* Sr2PdGa3 [P-6m2]: r2SCAN cell volume per atom 25.2 Å3/atom
* K2(HF)4(HF2)F [P2_1/c]: r2SCAN number of 3p electrons per potassium atom in filled states 6.0, potassium 3p band centre (filled states only, valence band top at zero) -8.57 eV, number of 1s electrons per hydrogen atom in filled states 0.3, hydrogen 1s band centre (filled states only, valence band top at zero) -4.82 eV, number of 2p electrons per fluorine atom in filled states 5.7, fluorine 2p band centre (filled states only, valence band top at zero) -1.30 eV
* Rb3Ge2TaO8 [P-3m1]: r2SCAN calculated VBM–CBM gap 3.81 eV
* KSrP [Pnma]: r2SCAN+rVV10 mean atoms-in-molecules (AIM) charge on K 0.72 e, mean atoms-in-molecules (AIM) charge on Sr 1.36 e, mean atoms-in-molecules (AIM) charge on P -2.08 e
* Fe2NiGe2 [Pmma]: r2SCAN E_f -0.04 eV atom⁻¹
* Zn5Al [P4/mmm]: r2SCAN ω_p 10.11 eV, rms Fermi velocity ⟨v_F²⟩^(1/2) 14.4 ×10⁵ m/s, ρλ 7.33 ×10⁻¹⁶ Ω m², min. plasma freq. 9.39 eV, maximum plasma energy ħω_p 10.45 eV, ρλ product along the best axis 6.99 ×10⁻¹⁶ Ω m²
* Mn3Pd4Ga [I4/mmm]: r2SCAN elastic constant C11 196 GPa, elastic constant C12 109 GPa, elastic constant C13 125 GPa, elastic constant C33 200 GPa, elastic constant C44 88.3 GPa, elastic constant C66 88.0 GPa
* Ba2Ni2Ga [C2/c]: r2SCAN electric field gradient (EFG) V_zz at barium nuclei -8.92 ×10²¹ V/m², asymmetry parameter η of the Ba EFG tensor 0.83, abs(C_Q) for Ba 50.9 MHz, highest pure quadrupole resonance frequency of barium 28.3 MHz, electric field gradient (EFG) V_zz at nickel nuclei 1.91 ×10²¹ V/m², asymmetry parameter η of the Ni EFG tensor 0.45
* MgCO3·3H2O nesquehonite: r2SCAN+rVV10 distance between the nearest hydrogen and oxygen atoms 0.97 Å, distance between the nearest carbon and oxygen atoms 1.27 Å, distance between the nearest magnesium and oxygen atoms 2.01 Å
* RaGa2 [P6/mmm]: r2SCAN interband part of Im ε(ω) at a photon energy of 3 eV 12, interband part of Im ε(ω) at a photon energy of 5 eV 6.7
* AgAuSbTe3 [P2_1/m]: r2SCAN+rVV10 ω_p 3.47 eV, rms Fermi velocity ⟨v_F²⟩^(1/2) 5.70 ×10⁵ m/s, ρλ 25.5 ×10⁻¹⁶ Ω m², min. plasma freq. 2.91 eV, maximum plasma energy ħω_p 3.89 eV, ρλ product along the best axis 20.7 ×10⁻¹⁶ Ω m²
* PdAuBi [I4mm]: HSE06 calculated VBM–CBM gap 0.00 eV
* Sc4Ni2PdZn [R-3m]: r2SCAN number of 3d electrons per zinc atom in filled states 9.9, centroid of the occupied Zn 3d PDOS (E_F = 0) -7.45 eV
* YGe [Cmcm]: r2SCAN elastic constant C11 150 GPa, elastic constant C12 53.4 GPa, elastic constant C13 59.4 GPa, elastic constant C22 128 GPa, elastic constant C23 48.2 GPa, elastic constant C33 145 GPa
* LaY2Pt [Pnma]: r2SCAN electric field gradient (EFG) V_zz at lanthanum nuclei -7.02 ×10²¹ V/m², asymmetry parameter η of the La EFG tensor 0.73, abs(C_Q) for La 35.0 MHz, highest pure quadrupole resonance frequency of lanthanum 7.07 MHz, electric field gradient (EFG) V_zz at yttrium nuclei 5.62 ×10²¹ V/m², asymmetry parameter η of the Y EFG tensor 0.65
* DyNi2B2 [C2/c]: r2SCAN E_f -0.61 eV atom⁻¹
* TiPdPtGa [F-43m]: r2SCAN absorption cross section per unit volume of a small sphere in water from 400 to 700 nm 15 μm²/μm³, absorption cross section per unit volume of a small sphere in water from 700 to 1350 nm 6.4 μm²/μm³
* Sc2Ru2In [Immm]: r2SCAN number of 5p electrons per indium atom in filled states 2.3, centroid of the occupied In 5p PDOS (E_F = 0) -2.82 eV
* CaLaPd8B2 [P6/mmm]: r2SCAN interband part of Im ε(ω) at a photon energy of 3 eV 11, interband part of Im ε(ω) at a photon energy of 5 eV 6.2
* Ti2Rh5Sn [Pbam]: r2SCAN interband part of Im ε(ω) at a photon energy of 3 eV 32, interband part of Im ε(ω) at a photon energy of 5 eV 8.6
* C6H9ClN4O5 [P-1]: r2SCAN with spin–orbit coupling SOC-corrected r2SCAN band gap 3.62 eV
* CsInTe2 [C2/c]: r2SCAN+rVV10 shifted to the HSE06 gap calculated absorption edge offset above E_g 0.09 eV, E_onset (direct absorption, α = 10/μm) 2.80 eV, absorption coefficient at 589 nm from direct transitions 0.00 per μm, ideal solar cell efficiency for a 0.5 μm thick absorber with direct absorption only 13.7 %
* VO(SO4)·3H2O [P21/c]: r2SCAN+U+rVV10 conduction-band effective mass 38.00 m₀
* HfNi14Ga [P4/mmm]: r2SCAN average volume of hafnium atoms by Bader partitioning 11.6 Å³, average volume of nickel atoms by Bader partitioning 11.2 Å³, average volume of gallium atoms by Bader partitioning 11.3 Å³